AgSn2Sb (R-3m) by DFT-PBEsol => bulk elastic modulus 62 GPa
β-indium(II) selenide, C_Se defect, 1 out of 16 by r2SCAN+D3(BJ) => substitutional energy 5.08 eV
GaKSe2 (C2/c) by optB88-vdW (remark: doubtful: it includes the strain energy of another functional's geometry) => formation energy -1.01 eV per atom
Sn5Cu6Au (P-6m2), neutral v_Cu defect (site 2 of 3), 36-atom supercell by DFT (r2SCAN) => DOS within ~0.4 eV of E_F 0.359 states/eV per atom
Zn2IrMgO6 (R3), neutral H_i defect, 40-atom supercell by hybrid DFT (HSE06) (remark: doubtful: the run may have ended in a false, metastable or unconverged electronic or spin state) => DOS within ~0.4 eV of E_F 0.311 states/eV per atom
Ga2In2P3As (P3m1) by hybrid DFT (HSE06) => V/N 23.7 Å³/atom
Zn2Hg3Se5 (Cm), neutral v_Hg defect (site 2 of 3), 30-atom supercell by hybrid DFT (HSE06) => calculated largest gap near E_F 0.859 eV, calculated E_LUMO − E_HOMO 0.000 eV
ZnCu2SiSe3Te (Cm), neutral Zn_Si defect, supercell size: 32 atoms, reference: pure elements by r2SCAN+D3(BJ)-ATM => defect formation enthalpy ΔH_f -0.14 eV
Al8Ca3Ba (P3m1), neutral v_Ca defect (next to 12 Al and 4 Ca), supercell size: 36 atoms, reference: pure elements by r2SCAN+SOC (remark: doubtful: it includes the strain energy of another functional's geometry) => defect formation enthalpy ΔH_f 2.10 eV
SrMgGa4 (P-6m2) by hybrid DFT (HSE06) => DOS within ~0.2 eV of E_F 0.228 states/eV per atom
Ti2ZrHf5N4 (P1), B_N defect (next to 3 Hf, 2 Ti and 1 Zr), 1 out of 12 by PET-MAD-S 1.6 (machine-learned potential) => substitutional energy 3.16 eV
Cu2Mg2Ba3Sb4 (P-3m1), neutral v_Sb defect (4-fold site), 44-atom supercell by DFT-PBEsol => calculated E_LUMO − E_HOMO 0.000 eV